Computed values

GGA-PBEsol run on Ti-substituted CaTiO3 perovskite (1 Ti replacing Ca, 1 Ca vacancy, 8-f.u. cell), most stable configuration found, fully relaxed cell (remark: not checked against measurements) finished: energy relative to 0.75 perovskite CaTiO3 + 0.375 rutile TiO2 = 155.7 meV per formula unit
r2SCAN+rVV10 run on O/NiAl(110) with 4.3 O atoms nm⁻² adsorbed on the originally clean surface, removal of one surface atom as NiO(g), simulation cell with a 0.92 nm² cross-section parallel to the surface (remark: not checked against measurements; an upper bound) finished: removal energy (at the easiest site found, with any ligands taken from the surface) = 8.13 eV
HSE run on m-hafnium dioxide, Co_i, net spin moment: 1 μB for charge +2, 2 μB for charge +1 finished: mass-weighted displacement ΔQ between the charge states (+2/+1) = 2.14 amu^½ Å, largest displacement of an atom between the charge states (+2/+1) = 0.15 Å
PBEsol on HSE06 geometries run on bixbyite indium sesquioxide (Ia-3), N_O, charge +3, spin 1, about C1 symmetry, nucleus: O with 1 N at 1.26 Å and 1 In at 2.37 Å, 1.26 Å from the atom with the most spin finished: isotropic ¹⁷O hyperfine coupling a = -9.94 MHz, axial ¹⁷O hyperfine coupling b (A∥ = a + 2b) = 25.1 MHz, quadrupole coupling eQVzz/h of ¹⁷O = -6.93 MHz, net spin on the atom (in its Voronoi cell) = 0.574 electrons